Computed values

## TaNbAu in No. 11
r2SCAN meta-GGA results
formation energy per atom: -0.13 eV atom⁻¹

## ZrCrNi4 in No. 216
r2SCAN meta-GGA results
V_zz at the Zr nucleus: -0.34 ×10²¹ V/m²
η_Q(Zr): 0.00
magnitude of C_Q(Zr): 1.45 MHz
highest-frequency Zr NQR line: 0.434 MHz
V_zz at the Cr nucleus: -0.35 ×10²¹ V/m²
η_Q(Cr): 0.40

## GdPt2Si2 in No. 129
r2SCAN meta-GGA results
Gd spin moment magnitude (with SOC): 7.06 μ_B

## Hf4GaC2P in No. 187
r2SCAN meta-GGA results
shear elastic modulus: 117 GPa
Young's modulus E: 284 GPa
ν: 0.21
mass density: 11.1 g/cm³
inverse volume compressibility: 166 GPa
universal anisotropic index: 0.04

## Ba5P in C2/m
r2SCAN meta-GGA results
worst-axis resistivity scaling figure of merit ρ_0 × λ: 118 ×10⁻¹⁶ Ω m²

## Ta3Ge2 in No. 127
r2SCAN meta-GGA results
5d-projected electron count per Ta site in the occupied bands: 4.1
tantalum 5d band centre (filled states only, Fermi level at zero): -3.01 eV
4s-projected electron count per Ge site in the occupied bands: 1.2
germanium 4s band centre (filled states only, Fermi level at zero): -10.56 eV
4p-projected electron count per Ge site in the occupied bands: 2.9
germanium 4p band centre (filled states only, Fermi level at zero): -4.72 eV

## CoRh2Te6 in No. 12
r2SCAN+rVV10 results
remark: metallic, and in good metals electrons carry most of the heat
B/G: 2.52
longitudinal sound velocity: 3.27 km/s
speed of sound (transverse waves): 1.66 km/s
mean sound velocity v_m: 1.87 km/s
θ_Debye: 194 K
lower limit of lattice thermal conductivity: 0.45 W/m-K

## Ti2IrGa in Cmmm
r2SCAN meta-GGA results
single-crystal elastic constant C44: 99.8 GPa
single-crystal elastic constant C55: 61.2 GPa
single-crystal elastic constant C66: 106 GPa

## Fe6NiIr in No. 123
r2SCAN meta-GGA results
magnetic moment per atom: 2.34 Bohr magnetons per atom

## ZrWAl in No. 166
r2SCAN meta-GGA results
V_zz at the Al nucleus: -2.54 ×10²¹ V/m²
η_Q(Al): 0.52
magnitude of C_Q(Al): 9.00 MHz
highest-frequency Al NQR line: 2.58 MHz

## CsAgHg2Cl6 in C2/c
r2SCAN+rVV10 results
computed lowest direct energy gap with spin–orbit effects: 2.61 eV

## SrGeV2O8 in No. 12
r2SCAN shifted to the HSE06 gap results
refractive index at 589 nm for light polarized along a: 1.96
refractive index n_b at 589 nm: 1.98
n(589 nm, E ⊥ ab): 2.05

## RaDyAgTe3 in No. 63
HSE06 hybrid DFT results
remark: 4f levels left out
computed VBM–CBM gap: 1.39 eV

## MnIn2SnCl6 in No. 148
r2SCAN+U+rVV10 results
avg. Bader charge (Mn): 1.46 e
avg. Bader charge (In): 0.82 e
avg. Bader charge (Sn): 1.36 e
avg. Bader charge (Cl): -0.74 e

## ThPa2O6 in No. 164
r2SCAN meta-GGA results
6d-projected electron count per Th site in the occupied bands: 1.3
thorium 6d band centre (filled states only, Fermi level at zero): -6.91 eV
5f-projected electron count per Th site in the occupied bands: 0.7
thorium 5f band centre (filled states only, Fermi level at zero): -5.58 eV
6d-projected electron count per Pa site in the occupied bands: 1.4
protactinium 6d band centre (filled states only, Fermi level at zero): -7.05 eV

## Tl3YPu2Te6 in C2/m
r2SCAN+rVV10 results
average atomic basin volume of thallium from Bader analysis: 32.3 Å3
average atomic basin volume of yttrium from Bader analysis: 16.7 Å3
average atomic basin volume of plutonium from Bader analysis: 23.5 Å3
average atomic basin volume of tellurium from Bader analysis: 43.4 Å3

## Fr2Cd2S3 in C2/m
r2SCAN+rVV10 results
formation energy per atom: -1.06 eV atom⁻¹

## La2Rh4AuSb3 in No. 115
r2SCAN meta-GGA results
5d-projected electron count per La site in the occupied bands: 2.1
lanthanum 5d band centre (filled states only, Fermi level at zero): -2.54 eV
4f-projected electron count per La site in the occupied bands: 0.2
lanthanum 4f band centre (filled states only, Fermi level at zero): -1.80 eV
4d-projected electron count per Rh site in the occupied bands: 8.5
rhodium 4d band centre (filled states only, Fermi level at zero): -2.53 eV

## KMnBi in No. 129
r2SCAN+rVV10 results
single-crystal elastic constant C11: 58.6 GPa
single-crystal elastic constant C12: 6.1 GPa
single-crystal elastic constant C13: 15.7 GPa
single-crystal elastic constant C33: 37.7 GPa
single-crystal elastic constant C44: 10.7 GPa
single-crystal elastic constant C66: 21.1 GPa

## MgZnAl in No. 74
r2SCAN meta-GGA results
minimum Zn–Zn interatomic distance: 2.60 Å
minimum Zn–Al interatomic distance: 2.63 Å
minimum Mg–Zn interatomic distance: 3.02 Å

## YbNiGa in No. 62
r2SCAN meta-GGA results
hyperbolic window width: 0.00 eV
⟨ε_2^inter⟩ (800–2500 nm): 45

## CuVO3 in No. 204
r2SCAN meta-GGA results
avg. Bader charge (Cu): 1.09 e
avg. Bader charge (V): 2.25 e
avg. Bader charge (O): -1.11 e

## Ag3CuF8 in No. 21
r2SCAN meta-GGA results
magnetic moment per atom: 0.00 Bohr magnetons per atom

## HoSI in Pmmn
r2SCAN+rVV10 results
avg. Bader charge (Ho): 1.95 e
avg. Bader charge (S): -1.32 e
avg. Bader charge (I): -0.64 e